Simulation summary

| Formula | Symmetry | Theory | Result |
|---|---|---|---|
| AlCuGaPt | No. 216 | SCAN | electronic density of states near the Fermi level (within about 0.2 eV) 0.203 states/eV per atom; Fermi-surface average of vF 12.21 10⁵ m/s |
| ordered K0.5Rb2.5AgBr2 | No. 12 | GGA-PBEsol | formation energy -1.12 eV per atom |
| Br6CaInPbTl | No. 146 | optB88-vdW | calculated minimum direct band gap 3.117 eV |
| BaO7Pr2Sc2 | No. 139 | GGA-PBEsol | density 6.158 g/cc; mean nearest-neighbor separation 2.149 Å; lattice constant a 4.049 Å; lattice constant c 20.43 Å; average distance from the Ba site to its 12 nearest neighbors 2.989 Å |